Task: estimate the r²SCAN molecular dynamics result for the recoil ejection of SiBr3 from the surface of initially bare Si(100), with buckled dimers (p(2×2)), then modified (added Br: 13.5 per nm²) (kick along the outward normal to the group SiBr3 as a whole, which has 1 Si-Si bond to the surface and whose Si lies 2.04 Å below the highest atom, 1.18 nm² cell at 0 K, one trajectory after a recoil of 2.562 eV).
Answer: potential energy change at 739.12 fs 2.00 eV

Task: estimate the LAK on r²SCAN geometries result for an O atom (bonded to 3 Ga and 1 Zn; to 3 Ga without the defect; 2.61 Å from the defect) at interstitial H (charge -1; as a hydroxyl; nearest metals Ga at 2.4 Å, Zn at 2.7 Å, Ga at 2.8 Å, Ga at 3.0 Å and Ga at 3.0 Å) in amorphous Ga-Zn-O with Ga:Zn = 2:1 (remark: such values missed their lab check; a learned potential made the glass; metals trap two of the electrons).
Answer: NQCC C_Q for ¹⁷O 1.14 MHz

Q: What does HSE06-D3(BJ) on r²SCAN+rVV10 geometries give for one N atom on free-standing graphene with a four-atom hole (one C and its three neighbours) (remark: barely checked against measurements)?
A: The BE at the most stable site (vs. gas-phase atom, positive if bound) is 8.21 eV, the energy relative to ½ N2, at its deepest site is -3.34 eV and the ΔE vs a pristine-sheet adatom (deepest site) is -7.80 eV.

Task: estimate the harmonic transition-state theory on optB88-vdW//rev-vdW-DF2 result for AlH2(Cp)* → AlH2* + (Cp)* on Al/Ru-terminated RuAl(110) (remark: the same calculation in rev-vdW-DF2 missed its lab check on barriers; only an estimate, as no saddle converged; further bonds break past the saddle).
Answer: lg(k_rev/s⁻¹) at 300 °C, site-normalised, unit coverages 8.6 and log10 of the fraction of gas-phase collisions with the surface that lead to reaction at 300 °C 0.0